According to r2SCAN-D4/SMD//B3LYP-D4 with no outer waters, the aqueous conversion of [Fe(C2H3O3)(H2O)4]²⁺ (octahedral, sextet, ligand bound by 1 alcohol O and 1 carboxyl O, protonated at carboxyl O) to [Fe(C2H3O3)(H2O)4]²⁺ (octahedral, sextet, ligand bound by 1 alcohol OH and 1 carboxyl O, protonated at coordinated alcohol O) (ligand, in any protonation state: glycolate) (remark: not checked against measurements) has a standard-state Gibbs free energy change (25 °C) of 10.1 kJ mol⁻¹.
According to HSE06 ΔSCF on r2SCAN geometries, a Ga atom (with a share of the trapped electrons; neighbours O at 1.89, 1.91 and 1.94 Å; nearest metal Zn at 2.55 Å; 1.39 Å from the defect) at an O vacancy (charge 0; the missing O was bonded to 2 In, 1 Ga and 1 Zn; nearest metals Ga at 1.4 Å, Zn at 1.6 Å, In at 2.5 Å, In at 2.9 Å and Ga at 3.1 Å) in amorphous InGaZnO4 of low density (5.53 g/cm³) (remark: not checked against measurements; a learned potential made the glass) has a XPS chemical shift ΔE_b of the Ga 2p level relative to its mean in the defect-free film of -0.32 eV.
At the r2SCAN-D4/SMD//B3LYP-D4 level, the reaction SiHF₂(GeH₃) + H₂O₂ → H₂O + SiF₂(OH)(GeH₃) in aqueous solution (1 molar in pure water, molecules treated as undissociated, explicit solvent omitted) (remark: checked against only a few measurements) shows a Gibbs free energy change for the reaction at 25 °C of -449.2 kJ mol⁻¹.
According to rev-vdW-DF2, atomic F adsorbed on Ru(0001) precovered with 3.9 CO per nm² (1.02 nm² cell) (remark: this method missed its lab check on clean surfaces) has a surface binding energy of the adsorbate, E_b (negative if bound) of -4.32 eV and a change in adsorption energy relative to the clean surface (positive = weaker binding) of -0.04 eV.
According to r²SCAN, Ni diffusion by exchange with a vacancy in cubic TaC in Fm3̄m (occupying the Ta lattice site, associated with a missing Ta atom) (remark: not checked against measurements; a lower path may be missing; activation energies built on it missed their lab check) has a barrier to long-range 3D migration of 3.99 eV and a peak energy of the highest impurity–vacancy exchange step, measured from the most strongly bound impurity–vacancy pair of 0.70 eV.
According to HSE06, near-interfacial V_O in an amorphous Al₂O₃/InGaZn₄O₇ bilayer, both layers amorphous (at a depth of 0.1 Å in amorphous Al₂O₃ from interface 1, with 2 Al and 2 Zn nearest neighbors) (remark: one site in one model; this method missed its lab check) has an isotropic 67Zn hyperfine parameter at the most spin-polarized atom in charge state +1 of 381.3 MHz.
According to LAK on r2SCAN geometries, a Ga atom (neighbours O at 1.80, 1.80 and 1.86 Å; nearest metal Ga at 3.04 Å; 1.74 Å from the defect) at an O vacancy (charge +1; the missing O was bonded to 2 In and 1 Ga; nearest metals Ga at 1.7 Å, In at 2.0 Å, In at 2.1 Å, In at 3.1 Å and Ga at 3.2 Å) in a-InGaZnO (In:Ga:Zn = 4:2:3) (remark: a learned potential made the glass; this form is never the stable one in HSE06) has a s contribution to the local spin moment in the PAW sphere of 0.029 electrons, a p component of the local spin magnetization in the PAW sphere of 0.043 electrons and a d component of the site-projected spin magnetisation (PAW sphere) of 0.010 electrons.
At the scalar-relativistic CCSD(T) level, an isolated pair of neutral Ba and Tl atoms (lowest electronic state found, head-on collision, by centre-of-mass energy) (remark: not checked against measurements) shows an internuclear separation at closest approach for E = 300 eV of 1.056 Å, an internuclear separation at closest approach for E = 1000 eV of 0.792 Å and an internuclear separation at closest approach for E = 3000 eV of 0.581 Å.
According to HISS, an N dangling bond bonded to two Si, close to the interface of Si₃N₄ on polar Al₀.₂₅Ga₀.₇₅N faces (3.3 Å into the amorphous Si3N4 from interface 2, the N face, (000-1), of Al0.25Ga0.75N against Si3N4, total charge +1, reaction: N-H + H on an anion → bare N + H2) (remark: one path at one site in one model; the bonds that change differ from those named; an end point may not be fully relaxed; more than one step, with one saddle converged; a lower spin state wasn't relaxed; not checked against measurements) has an E_TS relative to isolated DB⁰ + H₂(g) + h⁺ at the Al₀.₂₅Ga₀.₇₅N VBM of -1.68 eV.
At the r²SCAN level, wurtzite Ga₀.₇₅Sc₀.₂₅N doped with 33.3% Al on the cation sites (zero pressure, one Ga₂₀Al₁₆Sc₁₂N₄₈ SQS) (remark: not checked against measurements) shows a √(C_33^D/ρ) of 8.07 km s⁻¹.
At the PBEsol (partly with r2SCAN force constants) + T-matrix and Boltzmann transport level, Co on In's site in zinc-blende InP in F-43m (charge -1, 3 unpaired electrons, no free-carrier scattering, 1e20 defects/cm³) (remark: the same calculation in r2SCAN missed its lab check on dopants that give free carriers; leaves out scattering by the defect's spin or reorientation) shows a lattice thermal conductivity at 300 K with defect scattering from the mass difference only of 35.3 W/m-K.
According to r2SCAN-D4//ωB97X-D3(BJ), the gas-phase dissociative ionization e⁻ + InCpCl2 → InCpCl + Cl⁺ + 2 e⁻ (remark: not checked against measurements) has a 0 K thermochemical limit for the reaction of 16.61 eV.
At the HSE06 on r2SCAN geometries level, an O atom (neighbours Zn at 1.96 Å (which has 4 O), In at 2.19 Å (5 O), In at 2.20 Å (6 O), In at 2.23 Å (6 O); 2.37 Å from the defect) at interstitial H (charge 0; as H on metal; nearest metals Zn at 1.7 Å, In at 2.5 Å, Ga at 2.6 Å, In at 2.7 Å and In at 2.7 Å) in amorphous In-Ga-Zn oxide (In:Ga:Zn = 2:1:1) (remark: a learned potential made the glass; this form is never the stable one in HSE06) shows a s contribution to the local spin moment in the PAW sphere of 0.005 electrons and a p component of the local spin magnetization in the PAW sphere of 0.160 electrons.
At the DD-r2SCAN level, the N self-interstitial in wurtzite AlN in P6₃mc (most favourable atomic arrangement for each defect charge) (remark: not checked against measurements) shows a lowest eigenvalue of the elastic dipole tensor in charge state 0 (positive for lattice expansion) of 11.8 eV, a middle principal value of the elastic dipole tensor P_ij at q = 0 (positive = expands the crystal) of 12.0 eV and a largest principal value of the elastic dipole tensor in charge state 0 (positive for lattice expansion) of 21.1 eV.
At the RPBE at r2SCAN's lattice level, a Mg-for-Si substitution paired with a P-for-Si substitution in β-Si₃N₄ (charge -1, C1 symmetry, local vibrational mode: the 2nd highest of 4 found about its light atoms, mostly of atoms other than the defect's P) (remark: further local modes may be missing) shows a harmonic vibrational frequency of 1188 cm-1.
At the r²SCAN level, an NbOI2-type monolayer of NbOCl2 (at +4% strain along the metal-oxygen chain axis with the other axis held, uniform polarization reversal at fixed lattice) (remark: not checked against measurements) shows a switching barrier of 214.43 meV per 8-atom cell.
At the r²SCAN level, P solute at the Σ9(114)[11̄0] STGB in fcc Rh (one impurity atom per 1.23 nm²) (remark: not checked against measurements; the host has moments that may be an artifact; the fracture surfaces are metastable) shows an E_seg^FS (substitutional site in bulk Rh → as-cleaved surface site, negative = bound) of -1.73 eV.
At the optB88-vdW//r2SCAN+rVV10 level, the reaction O-H* + Hf(NMe2)4 → O-Hf(NMe2)3* + HNMe2 (Hf(NMe2)4 = tetrakis(dimethylamido)hafnium) at a full inhibitor layer of pyridine (bound by pyridine + H* → C5H6N*; 1.4 per nm²), less one molecule per cell, on a-TiO₂ with a surface OH coverage of 4.1 per nm² (1.46 nm² surface unit cell) (remark: not checked against measurements; one patch of a glass that a learned potential made) shows a ΔE, separated reactants → adsorbed products of -3.41 eV and an E(separated products) − E(separated reactants) of -1.97 eV.
At the r2SCAN+rVV10 level, Sn-substitutional Ga in freestanding ML 1T-SnS₂ (remark: not checked against measurements) shows a ΔH_f for q = 0 with solid Ga and α-Sn as reservoirs of 1.17 eV.
At the rev-vdW-DF2//r2SCAN+rVV10 level, the reaction RuO4 → RuO2* + O* + O* (in which further bonds part too) on bare TiN(100) (1.16 nm² cell) (remark: not checked against measurements; a structure isn't fully relaxed; other bonds change too) shows a ΔE, separated reactants → adsorbed products of -6.43 eV.
According to r²SCAN, ScOs2 in P63/mmc (remark: not checked against measurements) has a product of bulk resistivity and electron mean free path for current along a, with constant mean free path of 17.5 ×10⁻¹⁶ Ω m², a resistivity–mean free path product for transport along c, constant-λ approximation of 6.07 ×10⁻¹⁶ Ω m² and a direction-averaged ρ₀λ product (constant mean free path approximation) of 10.7 ×10⁻¹⁶ Ω m².
According to BEEF-vdW on rev-vdW-DF2 geometries, an ordered monolayer of the carboxylic acid C7H6O2 (R-COOH → RCOO* + H*, R = phenyl, H* on a surface anion) on bare α-Al2O3(0001) (remark: this kind of calculation missed its lab check) has a surface density that minimises the energy per adsorbed molecule (2.56, 3.41 and 5.11 compared) of 3.41 molecules/nm².
At the r2SCAN+rVV10 level, a C atom (bonded to H and 2 C; one of 3 alike) of intact adsorbed pyridine on low-cristobalite SiO₂(101) with surface fluorine at an areal density of 4.9 nm⁻² (surface concentration Γ = 0.61 nm⁻²) shows a d(C–H) of 1.08 Å, a length of the shortest carbon–carbon bond of 1.38 Å, a largest bonded C–C distance of 1.39 Å and a vertical distance above the highest heavy atom of the adsorbate-free surface of 2.2 Å.
At the rev-vdW-DF2 level, Ta(NH₃)Cl₃* → Ta(NH₂)Cl₃* + H* on the N-terminated ε-TaN(101̄1) surface (remark: this method puts whole depositions too far uphill) shows an energy of reaction with all species adsorbed separately of -1.26 eV.